Formula & System & Method & Remark & Result \\
\hline
a single Mo adatom on Cu(111) with W in a quarter of its top layer & - & DFT-PBEsol & the same calculation in r2SCAN+rVV10 missed its lab check on metal adatoms; functionals disagree on its spin; the added element's arrangement is assumed; one such structure, met by chance & ΔE_ads relative to the free atom, after incorporation into or rearrangement of the surface -6.401 eV \\
free-standing slab model of the (100) surface of polar orthorhombic Pmn2_1 HfO2 containing 7 cation layers & indexed on a 3.4 × 5.1 × 3.8 Å cell, bare & PBEsol on r²SCAN+rVV10 geometries & not checked against measurements; it may have no barrier to the lower form; only metastable & surface energy σ (mean of both faces) 1.9 J m-2; energy above the bulk monoclinic (P21/c) polymorph 760.8 meV per cation; magnitude of the vacuum potential step across the slab 0.00 eV \\